compound & case & method & result \\
\hline
aqueous [In(C3H7NO2)(OH)(H2O)4]²⁺ & octahedral, singlet, ligand bound by 1 carboxyl O, protonated at amine N; ligand, in any protonation state: β-alaninate & B3LYP-D4/C-PCM with no outer waters & In–O(carboxyl) distance 2.159 angstrom; In–O(hydroxo) bond length 2.075 angstrom; distance from In to the nearest coordinated water oxygen 2.237 angstrom; longest In–O(aqua) distance 2.252 angstrom \\
aqueous [In(C2O4)(H2O)4]⁺ & octahedral, singlet, ligand bound by 2 carboxyl O; ligand, in any protonation state: oxalate & B3LYP-D4/C-PCM with no outer waters & In–O(carboxyl) distance 2.147 angstrom; distance from In to the nearest coordinated water oxygen 2.201 angstrom; longest In–O(aqua) distance 2.231 angstrom \\
In(C$_{3}$H$_{2}$O$_{4}$)(H$_{2}$O)$_{4}$⁺ (aq) & octahedral, singlet, ligand bound by 2 carboxyl O; ligand, in any protonation state: malonate & B3LYP-D4/C-PCM with no outer waters & In–O(carboxyl) distance 2.121 angstrom; distance from In to the nearest coordinated water oxygen 2.217 angstrom; longest In–O(aqua) distance 2.238 angstrom \\
[In(C$_{2}$O$_{4}$)$_{3}$]³⁻ anion in water & distorted octahedral, singlet, ligand bound by 6 carboxyl O; ligand, in any protonation state: oxalate & B3LYP-D4/C-PCM with no outer waters & In–O(carboxyl) distance 2.182 angstrom \\
In(C$_{8}$H$_{5}$O$_{4}$)(OH)(H$_{2}$O)$_{4}$⁺ (aq) & octahedral, singlet, ligand bound by 1 carboxyl O, protonated at carboxyl O; ligand, in any protonation state: phthalate & B3LYP-D4/C-PCM with no outer waters & In–O(carboxyl) distance 2.163 angstrom; In–O(hydroxo) bond length 2.050 angstrom; distance from In to the nearest coordinated water oxygen 2.237 angstrom; longest In–O(aqua) distance 2.283 angstrom \\